Q: What does G0W0@ωB97X-D3(BJ)//ωB97X-D3(BJ) give for gaseous AsMe2(OSiMe3) (name: dimethyl(trimethylsiloxy)arsine) (remark: not checked against measurements)?
A: The binding energy of occupied level 15 (counted from the highest, with levels of like energy grouped) is 22.1 eV, the binding energy of occupied level 16 (counted from the highest, with levels of like energy grouped) is 22.8 eV, the binding energy of occupied level 17 (counted from the highest, with levels of like energy grouped) is 23.3 eV and the binding energy of occupied level 18 (counted from the highest, with levels of like energy grouped) is 29.6 eV.